crystal  symmetry  system  method  remark  result
magnesium zinc oxide Mg5ZnO6  Cmmm, orthorhombic  (010) face, film thickness 19.0 Å  PBEsol  -  surface energy 0.99 J/m2
Ga3Al3As2PSb3 (10-10) surface  P31m, trigonal  film thickness 12.5 Å  PBEsol+D3  -  electron affinity 4.15 eV
ordered Mg0.75Hg0.25O  Cmmm, orthorhombic  V_Hg[0], supercell size: 32 atoms, reference: pure elements  PBE  doubtful  formation energy 0.97 eV
ScAlB2N4  P3m1, trigonal  -  PET-MAD-S 1.6 (machine-learned potential)  -  highest zone-centre vibration of the computed cell 1173 cm⁻¹
InGaPAs  Pmm2  neutral As-on-P antisite, 32-atom cell, from the pure elements  MACE-MPA-0 (machine-learned potential)  -  formation energy 0.04 eV
ScInSiGeO7  P1  neutral Li interstitial, 33-atom cell  PBE  -  computed widest gap near the Fermi level 2.893 eV; computed gap between filled and empty levels 0.000 eV
HfS3 (hafnium trisulfide)  -  2D form  PBEsol  -  electron affinity 4.94 eV
Ga2AlSbAs2  C2  -  LDA  -  mean electron effective mass 0.04 m_e
ZrGa2-type TiAl2 (100) surface  -  film thickness 11.8 Å  r2SCAN  -  work function 4.25 eV
TlTaS3  Pnma  -  PBEsol  -  formation energy -0.81 eV/atom
WAl12 intermetallic  Im-3, cubic  (001) face, film thickness 3.8 Å  PBEsol  -  work function 4.21 eV
SrPb2BaHF7  Amm2  -  PBE  -  mean electron effective mass 0.61 m_e
Ba2N  R-3m  (11-20) surface, 9.9 Å film  PET-OMAD-S (machine-learned potential)  -  surface energy 0.24 J/m2
Mo2S2SeTe  P3m1, trigonal  V_Se[0] (site 2 of 2), 36 atoms per supercell  r²SCAN+rVV10  doubtful  net spin moment of the cell 0.116 μB; largest spin moment on one atom 0.034 μB
TaVTe4Se4  P2, monoclinic  -  PET-OMat-S (machine-learned potential)  -  shear modulus (Hill average) 23.41 GPa; Young's modulus (Hill average) 58.92 GPa; highest zone-centre vibration of the computed cell 263.8 cm⁻¹; energy of mixing from TaVTe8 and TaVSe8 in the P422 structure -17.56 meV/atom
tin lead oxide SnPbO2  P4mm, tetragonal  -  PET-OMat-S+D3(BJ) (machine-learned potential)  -  bulk modulus 37 GPa